Calculated properties

- VCr3Se3S3 (P1): MACE-MPA-0 (machine-learned potential) (remark: not the ground state) bulk modulus 62 GPa